Computed values

ZnTe, Pt on the Zn site (Pt_Zn); r2SCAN+rVV10 with HSE06 band edges (remark: such peaks were too low in GaN); emission peak if radiative (electron capture at charge 0) 1.08 eV
gas-phase ligand exchange Ir(EtCp)(CO)2 + AlCl3 → IrCl(CO)2 + Al(EtCp)Cl2; transition-state theory with Eckart tunneling on ωB97M-V//ωB97X-D3(BJ) (remark: not checked against measurements; in ωB97M-V at 300 °C it's limited by the products' separation, so only an upper bound; the pair may be trapped as a complex); log10 of the rate constant in cm³ molecule⁻¹ s⁻¹ (100 °C, high-pressure limit) -30.2; log10 of the rate constant in cm³ molecule⁻¹ s⁻¹ (200 °C, high-pressure limit) -25.6; log10 of the rate constant in cm³ molecule⁻¹ s⁻¹ (300 °C, high-pressure limit) -22.6; log10 of the rate constant in cm³ molecule⁻¹ s⁻¹ (400 °C, high-pressure limit) -20.5
bixbyite In₂O₃, defect pair of Mg on the In site and Mo on the In site (Mg_In–Mo_In), charge +1, spin 1/2, on the In site with 6 O at a mean 2.18 Å and the In site with 6 O at a mean 2.19 Å, about C1 symmetry, nucleus: In with 6 O at 2.12 to 2.27 Å, 3.4 Å from the atom with the most spin; PBEsol on HSE06 geometries (remark: the isotropic part lacks core polarization); isotropic ¹¹⁵In hyperfine coupling a 285 MHz; axial ¹¹⁵In hyperfine coupling b (A∥ = a + 2b) 5.70 MHz
ferroelectric t-PbTiO₃(001) (P4mm) between (001)-oriented platinum plates with no voltage across them, 17 cation planes, PbO-terminated, fcc Pt strained to the film, abrupt single-domain model, Ba in place of all the outermost cations at the top interface, polarized toward the top interface; HSE06 band edges on the r2SCAN+rVV10 line-up (remark: this method missed its lab check; carriers spilled into the film in r2SCAN+rVV10, so barriers and fields reflect a pinned band edge, not the interface); electron barrier (interface that the polarization points away from) 1.64 eV; electron barrier (interface that the polarization points toward) 0.40 eV; hole barrier (interface that the polarization points away from) 1.25 eV; hole barrier (interface that the polarization points toward) 2.49 eV
the reaction HCO* → CH* + O* on Si-terminated Mo3Si(110) precovered with 17.7 Si per nm², 1.35 nm² cell; RPBE//rev-vdW-DF2 (remark: the surface itself rearranges; the search may have missed a lower arrangement of the layer); activation barrier from the adsorbed reactant 0.59 eV; energy of the transition state less that on the clean surface, both relative to the gas -0.19 eV
TiN (space group Fm-3m), Ga migration by the vacancy mechanism, on N's site, paired with a vacancy of N; DFT-r2SCAN (remark: not checked against measurements); solute-vacancy binding energy (positive if they attract) 0.12 eV
amorphous Ga₂O₃ (a-Ga₂O₃), O atom (bonded to 4 Ga; 3.14 Å from the defect) at interstitial H (charge +1; as a hydroxyl; nearest metals Ga at 2.3 Å, Ga at 2.6 Å, Ga at 2.7 Å, Ga at 2.7 Å and Ga at 2.9 Å); HSE06 on r2SCAN geometries (remark: such values missed their lab check; a learned potential made the glass); quadrupole coupling C_Q of ¹⁷O 1.64 MHz
Ta₂Si (space group I4/mcm), freestanding [001]-oriented nanowire, 0.98 nm in diameter,, wire stoichiometry Ta₁₆Si₈, 24 atoms in the 1D unit cell; DFT-r2SCAN (remark: partly reconstructed from the ideal cut; magnetic here, unlike the bulk, perhaps spuriously; functionals differ widely on its moments); largest atomic magnetic moment 0.41 μB; lowest atomic magnetic moment (negative if opposed to the largest) -0.03 μB; net sum of the atomic magnetic moments (per 24-atom cell) 1.28 μB
clean (100) surface of silicon with p(2×2) ordering of buckled dimers, O atom (in O4Ru; bonded to Ru, and to Si of the surface; O-Ru 2.04 Å, O-surface Si 1.60 Å; one of 2 alike) of reacted RuO4 (inserted into a surface Si-Si bond), θ = 0.85 nm⁻²; HSE06 ΔSCF on r2SCAN+rVV10 geometries (remark: its lab check passed, but had no case like this; other products may be lower); core-level O 1s binding energy (from the vacuum level of the adsorbate-free surface, calibrated to one measured line) 534.76 eV
anatase (TiO₂), interstitial Br diffusion, path: the lowest for long-range travel within one plane, charge -1; DFT-r2SCAN (remark: not checked against measurements); migration barrier at a hydrostatic volume change of -1.5% 0.759 eV; migration barrier at a hydrostatic volume change of +1.5% 0.948 eV; migration barrier at +2% biaxial strain in the (001) plane 0.663 eV; migration barrier at -1% strain under uniaxial stress along [100] in the most favourable orientation 0.910 eV; migration barrier at +1% strain under uniaxial stress along [100] in the most favourable orientation 0.834 eV
polar o-phase (Pca21) Hf₀.₅Zr₀.₅O₂ (010) film with 6 layers of metal ions and vacuum on both sides, slab with 2 additional O per side in a 27 Å² cell forming surface peroxide, c as the polar axis, Hf planes alternating with Zr planes; HSE06 on r2SCAN+rVV10 geometries (remark: this method missed its lab check; the k-mesh can miss a band edge); ionisation energy (from the bulk band edge, face with the higher vacuum level) 10.28 eV; ionisation energy (from the bulk band edge, face with the lower vacuum level) 8.98 eV
amorphous multicomponent oxide with In, Ga and Zn cations in a mole ratio of 2:3:1, In atom (bonded to 5 O and 1 H; to 5 O without the defect; 1.95 Å from the defect) at interstitial H (charge -1; as H on metal; nearest metals Ga at 1.9 Å, In at 1.9 Å, Ga at 3.0 Å, Ga at 3.2 Å and Ga at 3.3 Å); DFT-r2SCAN (remark: not checked against measurements; a learned potential made the glass; usually not the lowest form at this charge; without the cell's charged background, about 0.2 eV higher per unit of positive charge; with the core hole its sign may differ); initial-state In 1s binding-energy shift (relative to its element's mean in the defect-free film) -0.43 eV; initial-state In 1s binding-energy shift (relative to the same atom without the defect) -0.51 eV
zero-bias MIM junction of FE ZrO₂(001) (Pca2_1) with Mo(110) on both sides, 8 cation planes thick, bcc Mo strained to fit the film, abrupt single-domain model, polarization counted from cubic fluorite, with 1 O removed for each outermost cation at its top interface, polarized away from the top interface; TASK on r2SCAN+rVV10 geometries (remark: the same calculation in HSE06 missed its lab check); electron barrier (interface that the polarization points away from) 1.46 eV; electron barrier (interface that the polarization points toward) 1.69 eV; hole barrier (interface that the polarization points away from) 3.66 eV; hole barrier (interface that the polarization points toward) 3.43 eV
amorphous In-Ga oxide (In:Ga = 3:1), O atom (neighbours Ga at 1.98 Å (which has 4 O), Ga at 2.08 Å (5 O), In at 2.24 Å (5 O), In at 2.29 Å (5 O); 2.19 Å from the defect) at an O vacancy (charge +2; the missing O was bonded to 2 In and 1 Ga; nearest metals In at 2.3 Å, Ga at 2.3 Å, In at 2.4 Å, Ga at 3.2 Å and In at 3.4 Å), 1 eV broadening, energy scale calibrated to ZnO's measured peak; r2SCAN with half a core hole (remark: not checked against measurements; a learned potential made the glass; includes a lasting rearrangement of the glass); peak cross-section of the O K-edge absorption (1st of 2 peaks) 1.04 Mb; peak cross-section of the O K-edge absorption (2nd of 2 peaks) 0.89 Mb
clean TaC(100) surface with an adsorbed Fe_4 cluster, minimum-energy configuration found, non-reacted with the surface; r2SCAN+rVV10 (remark: this method missed its lab check); binding energy per atom against isolated adatoms (positive if bound) 0.72 eV; energy to detach one atom as an isolated adatom 1.41 eV; energy per atom relative to the bulk metal 0.98 eV; binding energy per atom against free atoms (positive if bound) 3.91 eV; energy to split into adsorbed clusters of 2 and 2 atoms 1.44 eV
GaSb, defect pair of Si on the Sb site and a vacant Sb site (Si_Sb–Vac_Sb), charge +2, atom: Ga with 1 Si at 2.39 Å and 2 Sb at 2.64 Å, 2.4 Å from the defect; r2SCAN ΔSCF (remark: such values missed their lab check, which had only other elements; one k-point can split like atoms by about 0.3 eV; less sure, as charge may have moved towards the hole); core-level Ga 2p binding-energy shift (relative to the perfect crystal) 0.47 eV; final-state (screening) part of the Ga 2p shift (relative to the perfect crystal) -0.12 eV
AlN, defect pair of Be on the Al site and Zn on the Al site (Be_Al–Zn_Al), charge -1, spin 1/2, about Cs symmetry, nucleus: N with 3 Al at 1.85 to 1.88 Å and 1 Zn at 1.98 Å, 3.36 Å from the atom with the most spin, mean of 2 alike; r2SCAN on HSE06 geometries (remark: in a test radical the isotropic part was over 25% off the all-electron value); isotropic ¹⁴N hyperfine coupling a 2.72 MHz; axial ¹⁴N hyperfine coupling b (A∥ = a + 2b) 2.34 MHz
reaction Co(CO)₄* → Co(CO)₃* + CO* on Al/Co-terminated CoAl(110) precovered with 3.3 C₂H₅ per nm², lateral cell area: 0.91 nm²; RPBE//rev-vdW-DF2 (remark: the barrier may be too high, as the path starts above the reactants' lowest state); energy of the transition state relative to the gas-phase reactant -1.20 eV
Pd diffusion along the coincidence-site-lattice interface between Rh(111) and Al-terminated α-Al₂O₃(0001), 3:1 coincidence cell, rotation angle 30°, Al₂O₃ strained by -2.2% and -2.2%; RPBE (remark: the same calculation in r2SCAN missed its lab check; an idealized interface; the cell's two interfaces act on each other across the thin layer); migration barrier of the pair of substitutional Pd and a vacancy on Rh sites (along [-101]) 1.53 eV; migration barrier of the pair of substitutional Pd and a vacancy on Rh sites (along [1-21]) 1.53 eV
an extra Ir atom in hydrogenated amorphous silicon carbide (SiC:H) with 42% H, charge 0, mean over cells' lowest sites; PBEsol on r2SCAN geometries (remark: not checked against measurements; the glass is a bond-switching model; charge or spin leaves the guest in some cells); solution energy (against bulk Ir) 0.98 eV; solution energy (against a free Ir atom) -7.39 eV
ScCl3 adsorbed on Al/Sc-terminated Al3Sc(111) precovered with 8.6 CH3 per nm², 1.16 nm² cell; r2SCAN+rVV10//rev-vdW-DF2 (remark: the same calculation in rev-vdW-DF2 missed its lab check on clean surfaces; the layer rearranges into a higher form than its reference, and a lower one may exist); adsorption energy (negative if bound) -1.42 eV
WC (space group P6̄m2), interstitial P diffusion, ground state P_C with the C atom pushed out, fast direction lying in (001), p(P2) = 1 bar, infinite dilution, compound formation suppressed; PBEsol + harmonic transition-state theory on rescaled r2SCAN geometries and vibrations (remark: not checked against measurements; the small cell strains the interstitial, raising its energy; the small cell strains the saddle, raising its energy; the barrier within one plane is at rougher settings; one saddle of the network is mostly a move of host atoms, with an assumed prefactor; one hop wasn't confirmed by a DFT saddle, so a barrier may be higher); log10 of the permeability in atoms/(m s) (100 °C) -71.4; log10 of the permeability in atoms/(m s) (400 °C) -32.0; log10 of the permeability in atoms/(m s) (800 °C) -13.6
SiH2I adsorbed on Si-terminated tetragonal WSi2(112) precovered with 4.8 CH3 per nm², 1.24 nm² cell; r2SCAN+rVV10//rev-vdW-DF2 (remark: the same calculation in rev-vdW-DF2 missed its lab check on clean surfaces; the surface itself rearranges; an adsorbed state may be short-lived); change in adsorption energy from the clean surface (positive if weaker) 0.61 eV
amorphous multicomponent oxide with In, Ga and Zn cations in a mole ratio of 1:2:1, In atom (bonded to 4 O; to 5 O without the defect; 2.75 Å from the defect) at an O vacancy (charge +2; the missing O was bonded to 1 In, 1 Ga and 1 Zn; nearest metals Zn at 2.5 Å, In at 2.8 Å, Ga at 2.9 Å, Ga at 3.2 Å and Zn at 3.3 Å); LAK on r2SCAN geometries (remark: such values missed their lab check, which had only other elements; a learned potential made the glass); quadrupole coupling C_Q of ¹¹⁵In -263 MHz